Simulation summary

Compound; Symmetry; System; Theory; Remark; Result
V_O–Cl complex near the interface of SiO2 with Si3N4; -; within non-crystalline Si3N4, 0.2 Å from interface no. 1; hybrid DFT (HSE06); "one site in one model; not checked against measurements"; "binding energy (positive if bound) relative to a free Cl atom (charge 0 before and after) 1.21 eV; binding energy (positive if bound) relative to a free Cl atom (Fermi level at the VBM of amorphous Si3N4) 3.70 eV"
amorphous In-Ga-Zn-O (In:Ga:Zn = 1:1:2); -; "Zn atom (bonded to 4 O; 3.14 Å from the defect) at an O vacancy (charge +2; the missing O was bonded to 1 Ga and 2 Zn; nearest metals Zn at 2.4 Å, Zn at 2.5 Å, Ga at 3.0 Å, Zn at 3.1 Å and Ga at 3.3 Å)"; DFT (r2SCAN); "such values missed their lab check; a learned potential made the glass"; "quadrupole coupling C_Q of ⁶⁷Zn 20.7 MHz; field-gradient asymmetry η 0.73"
amorphous SiO2 with 4.1 F atoms/nm²; -; "C atom (bonded to H and 2 C; one of 3 alike) of intact adsorbed pyridine, coverage 0.69 × 10¹⁴ cm⁻²"; r2SCAN ΔSCF on r2SCAN+rVV10 geometries; "not checked against measurements; one small patch, and a learned potential made the glass; the surface is metastable, as it has a lower form"; "core-level C 1s binding-energy shift (relative to C bonded to H and 2 C in gaseous pyridine, a mean over 3 such atoms) 0.83 eV; initial-state part of the C 1s shift (relative to C bonded to H and 2 C in gaseous pyridine, a mean over 3 such atoms) 1.52 eV; final-state (screening) part of the C 1s shift (relative to C bonded to H and 2 C in gaseous pyridine, a mean over 3 such atoms) -0.69 eV"
decomposition of surface-bound CH3N(CH3)CHCH2 to surface-bound N(CH3)2 and CH2CH on aluminum-terminated NiAl(100); -; -; optB88-vdW//rev-vdW-DF2; the same calculation in rev-vdW-DF2 missed its lab check; "activation barrier from the adsorbed reactant 0.94 eV; energy of the transition state relative to the gas-phase reactant -1.56 eV"
Ir(111) (clean surface); -; "C atom (bonded to 2 H, N and C; one of 4 alike) of intact adsorbed Hf(NEtMe)4, coverage 0.63 × 10¹⁴ cm⁻²"; r2SCAN+rVV10; -; "shortest bond length C-H 1.09 Å; longest bond length C-H 1.10 Å; bond length C-N 1.46 Å; bond length C-C 1.53 Å; height above the adsorbate-free surface's top heavy atom 5.2 Å"
Cl at the bcc W Σ5 (310)[001] symmetric tilt GB; -; solute concentration at the boundary of 1 atom/0.79 nm²; RPBE; the same calculation in r2SCAN missed its lab check; segregation energy from a substitutional site in bulk W (negative if bound) (most stable site) -2.06 eV
gaseous CoCp(CO)(SMe2); -; name: carbonyl(cyclopentadienyl)(dimethyl sulfide)cobalt; G0W0@ωB97X-D3(BJ)//ωB97X-D3(BJ); "not checked against measurements; a ground state's spin is unsure"; "binding energy of occupied level 25 (counted from the highest, with levels of like energy grouped) 25.5 eV; binding energy of occupied level 26 (counted from the highest, with levels of like energy grouped) 26.7 eV; binding energy of occupied level 27 (counted from the highest, with levels of like energy grouped) 33.3 eV"
HCOOH(a) → CHOH(a) + O(a) on Ru(0001) precovered with 1.3 2,3-dimethylbutadiene/nm²; -; 1.59 nm² cell, dmbd: 2,3-dimethylbutadiene; optB88-vdW//rev-vdW-DF2; "the same calculation in rev-vdW-DF2 missed its lab check on clean surfaces' barriers; an adsorbed state may be short-lived"; reverse activation barrier from the separately adsorbed products 1.18 eV
H-terminated Ge(110) (one H per surface Ge atom); -; etch step (*Ge)(*GeH)2GeBr + HBr(g) → (*GeH)2GeBr2 + *GeH (HBr breaking the Ge-Ge back bond), 1.36 nm² surface cell; RPBE//r2SCAN+rVV10; not checked against measurements; "adsorption energy before reaction (negative if bound) -0.01 eV; reaction energy (from the separated reactants to the product) 0.07 eV"
InGaAs2; -; primary knock-on arsenic atom, zinc blende with CuAu ordering, recoil atom bonded to 2 Ga and 2 In, 144-atom cell, T = 0 K, recoil about 3° off [1-1-1], 66° away from the closest nearest-neighbour bond direction, passing 2.3 Å from the As atom 3.7 Å ahead, one MD trajectory, recoil energy 10.9 eV; PBEsol on r2SCAN geometries; not checked against measurements; potential energy over the perfect crystal's (at the trajectory's highest frame) 8.00 eV
Ba,Ta-codoped polar orthorhombic ZrO2 (Pca2₁) with 6.25% Ba and 12.5% Ta on the cation sites; -; fully relaxed, one Zr26Ta4Ba2O64 special quasirandom structure (SQS), single-domain, x_1 along the long axis and x_3 along P, with P referenced to fluorite; DFT (LDA); not checked against measurements; "piezoelectric constant e33 -1.62 C/m²; piezoelectric constant e31 -1.58 C/m²; piezoelectric constant e32 -2.07 C/m²; piezoelectric constant e15 -0.21 C/m²; piezoelectric constant e24 0.66 C/m²"
Si2Cl6* → SiCl2SiCl3* + Cl* elementary reaction on Si-terminated CoSi2 ((111) facet) with an Cl precoverage of 8.1 per nm²; -; surface cell area 1.12 nm²; harmonic transition-state theory on RPBE//rev-vdW-DF2; "the saddle has no imaginary mode on a rigid slab; the surface itself rearranges; the layer rearranges into a higher form than its reference, and a lower one may exist; the saddle is mainly another motion than the bond's breaking; may be too fast, as any rise to the separated fragments isn't counted"; log10 of the reaction probability per collision from the gas (300 °C, if the layer doesn't block it) -55.2
amorphous In-Ga-Zn-O (In:Ga:Zn = 5:1:3); -; O atom (bonded to 2 In and 2 Zn at 2.02 to 2.27 Å), undefected host, quenched structure no. 6; r2SCAN with semicore states; "such values missed their lab check; a learned potential made the glass"; quadrupole coupling C_Q of ¹⁷O 3.20 MHz
gaseous ZrH(iPr)3; -; name: hydridotriisopropylzirconium; ωB97M-V without VV10//ωB97X-D3(BJ); -; dipole moment 2.37 D
an O vacancy near the interface of amorphous ZrO2 on amorphous Al2O3; -; 5.2 Å into the amorphous Al2O3 from interface 1, total charge +2, reaction: H in the O vacancy + H on a nearby anion → the vacancy + H2; HSE06 + transition-state theory with a kT/h prefactor; "one path at one site in one model; the vacancy has moved by the end; the end differs between HSE06 and r2SCAN; not checked against measurements"; "log10 of the zero-point-corrected reverse rate per second (at 125 °C) -23.2; log10 of the zero-point-corrected reverse rate per second (at 400 °C) -8.2"
low-density amorphous structure of InGaZnO4 at 5.53 grams per cubic centimetre; -; "O atom (bonded to 1 In, 1 Ga and 2 Zn; 3.92 Å from the defect) at an O vacancy with one H 4.3 Å away (charge +1; as H on metal; the missing O was bonded to 3 Ga and 1 Zn; the metals nearest to the vacant site are Ga at 2.1 Å, Zn at 2.2 Å, Ga at 2.4 Å, Ga at 2.5 Å and Ga at 3.1 Å)"; HSE06 on r2SCAN geometries; "such values missed their lab check; a learned potential made the glass; the structure isn't a minimum in HSE06"; quadrupole coupling C_Q of ¹⁷O -2.06 MHz
wurtzite aluminum nitride; -; defect pair of a titanium atom occupying an aluminum lattice site and a beryllium atom occupying an aluminum lattice site (Ti_Al–Be_Al), charge 0, atom: N with 1 Ti at 1.88 Å, 2 Al at 1.89 Å and 1 Be at 1.93 Å, 1.9 Å from the defect; HSE06 ΔSCF on r2SCAN geometries; such values missed their lab check; core-level N 1s binding-energy shift (relative to the perfect crystal) -0.14 eV
reaction Sc(Me-amd)Cp2* → Sc(CH3NC(CH3)NCH2)Cp2* + H* on Al/Sc-terminated Al3Sc(111) precovered with 10.3 Sc per nm²; -; 2.03 nm² cell, Me-amd: N,N'-dimethylacetamidinate; harmonic transition-state theory on rev-vdW-DF2; "this method missed its lab check on clean surfaces' barriers; may be too fast, as any rise to the separated fragments isn't counted; further bonds break past the saddle"; log10 of the reaction probability per collision from the gas (300 °C) 0.0
amorphous In-Ga mixed oxide with a molar In-to-Ga ratio of 2:1; -; "O atom (bonded to 4 In; 2.57 Å from the defect) at interstitial H (charge +1; as a hydroxyl; nearest metals In at 2.5 Å, In at 2.7 Å, In at 2.7 Å, In at 2.8 Å and In at 2.9 Å)"; DFT (r2SCAN); "such values missed their lab check; a learned potential made the glass"; "quadrupole coupling C_Q of ¹⁷O 1.69 MHz; field-gradient asymmetry η 0.86"
TiO(C6H5O3)(OH)3²⁻ (aq); -; "octahedral, singlet, ligand bound by 1 carbonyl O and 1 phenolic O; ligand, in any protonation state: maltolate"; ωB97M-V/SMD//B3LYP-D4 with 12 explicit outer waters; -; total intrinsic atomic orbital charge on the outer waters -0.71 e
amorphous In-Ga-Zn oxide (In:Ga:Zn = 2:1:3); -; O atom (bonded to 2 In and 2 Zn at 2.06 to 2.17 Å), defect-free, quenched sample 7; r2SCAN with semicore states; "such values missed their lab check; a learned potential made the glass"; quadrupole coupling C_Q of ¹⁷O 3.36 MHz
amorphous Ga-Zn mixed oxide with a molar Ga-to-Zn ratio of 5:1; -; hydroxyl's H at interstitial H (charge +1); LAK on r2SCAN geometries; "such values missed their lab check, which had only other elements; a learned potential made the glass; some sites include a lasting rearrangement of the glass"; "size of the quadrupole coupling C_Q of ²H (mean over 33 sites) 0.232 MHz; size of the quadrupole coupling C_Q of ²H (lowest of 33 sites) 0.105 MHz; size of the quadrupole coupling C_Q of ²H (highest of 33 sites) 0.295 MHz; scatter (1σ) of the size of the quadrupole coupling C_Q of ²H (over 33 sites) 0.051 MHz; size of the quadrupole coupling C_Q of ²H (mean over the 24 sites where its O is bonded to 2 Ga) 0.229 MHz; size of the quadrupole coupling C_Q of ²H (mean over the 3 sites where its O is bonded to 2 Ga and 1 Zn) 0.273 MHz"
amorphous Ga-Zn oxide (Ga:Zn = 1:5); -; "Zn atom (bonded to 5 O; 3.38 Å from the defect) at an O vacancy with one H 2.3 Å away (charge -1; as H on metal; the missing O was bonded to 1 Ga and 3 Zn; the metals nearest to the vacant site are Zn at 1.3 Å, Ga at 1.5 Å, Zn at 2.0 Å, Zn at 2.4 Å and Zn at 3.5 Å)"; DFT (r2SCAN); "such values missed their lab check; a learned potential made the glass; metals trap two of the electrons, and in HSE06 such forms are almost never as stable as charge +1"; "quadrupole coupling C_Q of ⁶⁷Zn -14.9 MHz; field-gradient asymmetry η 0.41"
the aqueous equilibrium [Hg(HSO4)(H2O)5]⁺ ⇌ [Hg(SO4)(H2O)5] + H⁺; -; ligand, in any protonation state: sulfate; DLPNO-CCSD(T)/CBS//B3LYP-D4 plus ωB97M-V/SMD solvation with no outer waters and a literature proton hydration energy; "the same calculation in ωB97M-V/SMD missed its lab check; the method's mean absolute error on like measurements is 4.4 log units"; pKa at 25 °C -1.6
gaseous AsOI2; -; name: diiodooxoarsenic; G0W0@ωB97X-D3(BJ)//ωB97X-D3(BJ); not checked against measurements; "binding energy of occupied level 7 (counted from the highest, with levels of like energy grouped) 10.8 eV; binding energy of occupied level 8 (counted from the highest, with levels of like energy grouped) 11.1 eV; binding energy of occupied level 9 (counted from the highest, with levels of like energy grouped) 11.2 eV; binding energy of occupied level 10 (counted from the highest, with levels of like energy grouped) 12.4 eV; binding energy of occupied level 11 (counted from the highest, with levels of like energy grouped) 13.2 eV; binding energy of occupied level 12 (counted from the highest, with levels of like energy grouped) 13.4 eV"
RuAl; Pm-3m; Y migration by the vacancy mechanism, on Al's site, paired with a vacancy of Al, rich limits set by the pure elements or spontaneous vacancies, ignoring other compounds; DFT (r2SCAN); "this method missed its lab check; a structure wasn't relaxed in its final electronic state; an upper bound; the vacancy wasn't relaxed in its final electronic state; diffusion in real samples may be far faster"; "activation energy of diffusion with equilibrium vacancies (Ru-rich) 5.45 eV; activation energy of diffusion with equilibrium vacancies (Al-rich) 6.88 eV"
amorphous Ga-Zn mixed oxide with a molar Ga-to-Zn ratio of 1:2; -; "Ga atom (bonded to 4 O; 3.88 Å from the defect) at interstitial H (charge +1; as a hydroxyl; nearest metals Zn at 2.3 Å, Zn at 2.4 Å, Ga at 2.5 Å, Zn at 2.8 Å and Zn at 3.0 Å)"; LAK on r2SCAN geometries; "such values missed their lab check; a learned potential made the glass"; quadrupole coupling C_Q of ⁷¹Ga -18.0 MHz
gas-phase dissociative ionization e⁻ + TeMe(NHtBu) → Te(NHtBu)⁺ + CH3 + 2 e⁻; -; -; B2GP-PLYP-D3(BJ)//ωB97X-D3(BJ); "not checked against measurements; a ground state's spin is unsure"; thermochemical threshold energy at 0 K 9.49 eV
vacant Ga site near the interface of pseudomorphic Al0.25Ga0.75N on GaN(0001); -; Al0.25Ga0.75N side of interface 2, which is the N-polar (000-1) face of GaN, 3.5 Å in, 4 N nearest neighbours; TASK; "one site in one model; a broken-symmetry spin state; the same calculation in HSE06 missed its lab check"; effective correlation energy U (charge 0) 0.87 eV
monoclinic arsenic triselenide; C2/m; lead atom occupying an arsenic lattice site (Pb_As), 4i site, CN = 3 (Se), d_avg = 2.47 Å, optimal growth limit for incorporation, with μ_Pb − μ_Pb(elemental) = -1.33 eV and μ_As − μ_As(elemental) = -0.31 eV; r2SCAN+rVV10 with HSE06 band edges + a hydrogenic model with r2SCAN's band mass; not checked against measurements; formation energy with Fermi level at valence band top (charge 0) 0.65 eV
amorphous In-Ga-Zn oxide (In:Ga:Zn = 3:1:1); -; "Zn atom (bonded to 4 O; 2.23 Å from the defect) at an O vacancy holding one H (charge +1; as H on metal; the missing O was bonded to 3 In and 1 Zn; nearest metals In at 2.1 Å, In at 2.2 Å, Zn at 2.2 Å, In at 2.4 Å and Ga at 2.9 Å)"; LAK on r2SCAN geometries; "such values missed their lab check; a learned potential made the glass"; quadrupole coupling C_Q of ⁶⁷Zn -25.4 MHz
MoP; P-6m2; Pt on P's site, rich limits set by the pure elements or spontaneous vacancies, ignoring other compounds; RPBE on r2SCAN geometries; not checked against measurements; "solution energy (Mo-rich, Pt from bulk Pt) 1.57 eV; solution energy (P-rich, Pt from bulk Pt) 2.83 eV"